Simulation summary

oxygen interstitial near the interface between orthorhombic Hf0.5Zr0.5O2(100) and amorphous SiO2, site in a-SiO2 at 1.0 Å from interface no. 2, bound to 1 O in the +2 state and to 1 Hf plus 1 Si in the -2 state
functional: r²SCAN
remark: one site in one model; a metastable level in HSE06; includes a wider rearrangement of the stack; the defect moves or rebonds away from this site; its depth differs with its charge; the same calculation in HSE06 missed its lab check
trap energy above the o-Hf0.5Zr0.5O2 valence band maximum, +2/+1 transition: 1.59 eV
trap energy above the o-Hf0.5Zr0.5O2 valence band maximum, 0/-1 transition: 1.70 eV
trap energy above the o-Hf0.5Zr0.5O2 valence band maximum, -1/-2 transition: 0.83 eV

an O vacancy near the interface of orthorhombic Hf0.5Zr0.5O2(100) on amorphous Al2O3, 0.7 Å into the amorphous Al2O3 from interface 1
functional: r²SCAN
remark: one site in one model; a lower structure may be missing; the same calculation in HSE06 missed its lab check
trap energy above the o-Hf0.5Zr0.5O2 valence band maximum, +2/+1 transition: 3.60 eV